Simulation summary

HSE predicts that ordered Mg0.5Hg0.5Se0.75S0.25 (Pm, #6) (remark: doubtful: it includes the strain energy of another functional's geometry) has a ΔE_mix vs. Pmn21 MgHgSe2 and Pmn21 MgHgS2 of 14.35 meV per atom. HSE predicts that ordered Mg0.5Hg0.5Se0.25S0.75 (Pm, #6) (remark: doubtful: it includes the strain energy of another functional's geometry) has a ΔE_mix vs. Pmn21 MgHgSe2 and Pmn21 MgHgS2 of 14.53 meV per atom.